Calculated properties

* Ti(0001) with 0.8×10¹⁴ Br/cm² on its terrace, etch step *TiBr + *Br → TiBr2(g) (the Ti is an adatom, and takes Br from the terrace), 1.19 nm² cell: rev-vdW-DF2//r2SCAN+rVV10 (remark: not checked against measurements; a higher saddle may lie on the way; a lower path may exist; its electronic state is in doubt; other bonds change too; r2SCAN+rVV10's magnetism here may be an artefact; the open-shell product is less sure) overall barrier height with desorption, max(Ej − Ei) for state j after state i 5.04 eV
* inward transport of sulfur atoms at the (111)-oriented palladium surface, 1.7 S atoms/nm², from its most stable site on the surface to that up to 2.15 Å deep: BEEF-vdW on rescaled rev-vdW-DF2 geometries (remark: not checked against measurements) overall activation energy (no ZPE) 1.42 eV
* inward transport of boron atoms at the (111)-oriented molybdenum surface, 1.9 B atoms/nm², from its most stable site up to 2.15 Å deep to that 2.15 to 4.3 Å deep: r2SCAN+rVV10 on rescaled rev-vdW-DF2 geometries (remark: not checked against measurements; a host atom moved far off its site) overall activation energy (no ZPE) 2.24 eV
* outward diffusion of O at the Ru(10-10) surface, the most weakly bound atom of an adsorbed layer of 4.3 O atoms/nm² (3 per cell), with the others left on the surface, from its most stable site up to 2.15 Å deep to that on the surface: BEEF-vdW on rescaled rev-vdW-DF2 geometries (remark: not checked against measurements; the saddle leads to a state with another adatom moved) overall activation energy (no ZPE) 0.00 eV